Within optB86b-vdW, an anti-aligned PtSe₂ bilayer with a lateral offset midway between those of AbC AcB and AbC BaC stacking (+2% in-plane biaxial strain, sites labeled bottom to top, uppercase for anions and lowercase for cations) (remark: not checked against measurements; sensitive to the choice of valence shells) is found to have a stacking energy with respect to AbC AcB of 33.12 meV per unit cell and a spacing of the atomic planes bounding the van der Waals gap of 2.888 angstrom.
an antiparallel bilayer of PtSe2 on SnS2 with its upper layer shifted 5/6 of the cell's long diagonal from AbC CbA stacking (sites lettered from the bottom, anions in capitals, strained to a common lattice, AbC AcB is at 1/3) was studied in r2SCAN+rVV10 (remark: not checked against measurements), where its stacking energy with respect to AbC AcB equals 55.36 meV per unit cell, its spacing of the atomic planes bounding the van der Waals gap equals 3.510 angstrom and its ΔV (top vacuum − bottom vacuum) equals -57.3 mV.
Within r2SCAN+rVV10, an antiparallel bilayer of SnS2 in AbC CbA stacking (sites lettered from the bottom, anions in capitals) (remark: not checked against measurements) is found to have a stacking energy with respect to AbC AcB of 73.61 meV per unit cell and a spacing of the atomic planes bounding the van der Waals gap of 3.786 angstrom.
Within HSE06-D3(BJ) on r2SCAN+rVV10 geometries, an anti-aligned ZrSe₂ bilayer with a lateral offset midway between those of AbC AcB and AbC BaC stacking (+4% in-plane biaxial strain, sites labeled bottom to top, uppercase for anions and lowercase for cations) (remark: not checked against measurements; sensitive to the layer spacing, which this method didn't relax) is found to have a stacking energy with respect to AbC AcB of 25.12 meV per unit cell.
Within LDA, an antiparallel HfSe₂ homobilayer with the stacking sequence AbC CbA (+2% in-plane biaxial strain, sites labeled bottom to top, uppercase for anions and lowercase for cations) (remark: not checked against measurements) is found to have a stacking energy with respect to AbC AcB of 56.85 meV per unit cell and a spacing of the atomic planes bounding the van der Waals gap of 3.513 angstrom.